Calculated properties

compound; symmetry; system; functional; remark; substitution energy [eV]
ordered Hf0.75Ti0.25S2; P2; substitutional Lu impurity at the Hf site (site 2 of 3), substituted fraction x = 1/6; MS0; doubtful: it includes the strain energy of another functional's geometry; 0.33
Au2 Mg1 Y1; Fm-3m; substitutional Cd impurity at the Mg site, substituted fraction x = 1/8; MACE-MPA-0 (machine-learned potential); -; 0.34